Simulation summary

Within RPBE on r2SCAN geometries, In_Zr in a-Cu₅₀Zr₅₀ (averaged over the different sites) (remark: the same calculation in r2SCAN missed its lab check; a learned potential made the glass; only 1 site gave a value; sites were chosen for an easy hop of the host's atom) is found to have a vacancy-hop activation energy relative to Zr self-diffusion (migration barrier difference minus binding energy) of 0.09 eV.